Calculated properties

We ran rev-vdW-DF2 on r2SCAN+rVV10 geometries on the reaction Si-O + CH3OH → Si-OCH3 + H-O of one molecule with one Si-O bond in a-SiO2 (mean from a sample of 3 typical bonds) (remark: barely checked against measurements; a learned potential made the glass; probably about 0.2 eV too low, to judge by coupled cluster on molecules) and found that its E(TS) − E(free molecule) − E(empty glass) is 1.25 eV and its barrier height from the molecule's lowest-energy configuration adjacent to the bond is 1.35 eV.